Simulation summary

According to perturbation theory (r2SCAN), RbLaS4 (space group P4/nbm) (temperature: 900, bands: hse06, carriers: holes, doping: 19) has a high-frequency dielectric constant used as input to AMSET of 5.0.
At the perturbation theory (r2SCAN) level, SbSe2 (space group Cmc21) shows a high-frequency dielectric constant used as input to AMSET of 16.7.
According to perturbation theory (r2SCAN), GeSe2 (space group Fdd2) has a high-frequency dielectric constant used as input to AMSET of 6.1.
At the perturbation theory (r2SCAN) level, CsGaSe3 (space group P21/c) shows a high-frequency dielectric constant used as input to AMSET of 4.6.
At the perturbation theory (r2SCAN) level, Ba2GaGeP (space group P21/m) shows a high-frequency dielectric constant used as input to AMSET of 15.7.
According to perturbation theory (r2SCAN), Ba2SbBr (space group R-3m) has a high-frequency dielectric constant used as input to AMSET of 6.0.
At the perturbation theory (r2SCAN) level, MgZnSi2As4 (space group I-4) shows a high-frequency dielectric constant used as input to AMSET of 9.9.
At the perturbation theory (r2SCAN) level, BiCd2O2(AsO4) (space group Cmc21) shows a high-frequency dielectric constant used as input to AMSET of 4.1.
According to perturbation theory (r2SCAN), Ag2ZnGeTe4 (space group I-4) has a high-frequency dielectric constant used as input to AMSET of 11.8.
According to perturbation theory (r2SCAN), LaInO3 (space group P63cm) has a high-frequency dielectric constant used as input to AMSET of 4.2.
According to perturbation theory (r2SCAN), SnSiO3 (space group R-3) has a high-frequency dielectric constant used as input to AMSET of 4.3.
At the perturbation theory (r2SCAN) level, half-Heusler ThNiSn shows a high-frequency dielectric constant used as input to AMSET of 25.7.